Rh3Co2 [Cmmm, No. 65] was studied in PET-OMat-S (machine-learned potential), where its Hill-averaged shear modulus G_H equals 103.9 GPa, its polycrystalline Young's modulus (Hill) equals 262.3 GPa, its Poisson's ratio ν_H in the Hill approximation equals 0.262, its polycrystalline longitudinal sound velocity equals 5.439 km s⁻¹, its polycrystalline shear wave velocity equals 3.088 km s⁻¹ and its Θ_D (elastic) equals 434.7 K. Ga8P3Sb5 [P3m1, No. 156] was studied in PET-OMAD-S (machine-learned potential), where its Hill-averaged shear modulus G_H equals 29.50 GPa, its polycrystalline Young's modulus (Hill) equals 75.40 GPa, its elastic constant C11 equals 96.07 GPa, its elastic constant C12 equals 39.91 GPa, its elastic constant C13 equals 29.40 GPa and its elastic constant C33 equals 120.9 GPa. MgTaRuCu [F-43m, No. 216] was studied in MACE-MPA-0 (machine-learned potential), where its Hill-averaged shear modulus G_H equals 42.88 GPa, its polycrystalline Young's modulus (Hill) equals 118.2 GPa, its elastic constant C11 equals 187.6 GPa, its elastic constant C12 equals 148.3 GPa, its elastic constant C44 equals 71.82 GPa and its Poisson's ratio ν_H in the Hill approximation equals 0.378. Co4Pd3Pt2 [C2/m] was studied in PET-OMat-S (machine-learned potential), where its Hill-averaged shear modulus G_H equals 68.61 GPa, its polycrystalline Young's modulus (Hill) equals 179.1 GPa, its Poisson's ratio ν_H in the Hill approximation equals 0.305, its polycrystalline longitudinal sound velocity equals 4.373 km s⁻¹, its polycrystalline shear wave velocity equals 2.315 km s⁻¹ and its Θ_D (elastic) equals 322.6 K. Within MACE-MPA-0 (machine-learned potential), V7Cr [I4/mmm, No. 139] is found to have a Hill-averaged shear modulus G_H of 38.58 GPa, a polycrystalline Young's modulus (Hill) of 109.0 GPa, an elastic constant C11 of 257.4 GPa, an elastic constant C12 of 216.7 GPa, an elastic constant C13 of 151.8 GPa and an elastic constant C33 of 316.5 GPa. Ir3Co2 [Cmmm] was studied in PET-OMat-S (machine-learned potential), where its Hill-averaged shear modulus G_H equals 139.7 GPa, its polycrystalline Young's modulus (Hill) equals 354.8 GPa, its Poisson's ratio ν_H in the Hill approximation equals 0.270, its polycrystalline longitudinal sound velocity equals 5.030 km s⁻¹, its polycrystalline shear wave velocity equals 2.823 km s⁻¹ and its Θ_D (elastic) equals 396.2 K. Within EAM (force field), CoCu5Ni2 [I4/mmm, No. 139] is found to have a Hill-averaged shear modulus G_H of 65.32 GPa, a polycrystalline Young's modulus (Hill) of 167.7 GPa, an elastic constant C11 of 178.8 GPa, an elastic constant C12 of 106.9 GPa, an elastic constant C13 of 104.7 GPa and an elastic constant C33 of 174.0 GPa. VNbTiRu3 [P4mm, No. 99] was studied in MACE-MPA-0 (machine-learned potential), where its Hill-averaged shear modulus G_H equals 74.54 GPa, its polycrystalline Young's modulus (Hill) equals 200.9 GPa, its elastic constant C11 equals 363.1 GPa, its elastic constant C12 equals 131.3 GPa, its elastic constant C13 equals 157.8 GPa and its elastic constant C33 equals 356.7 GPa.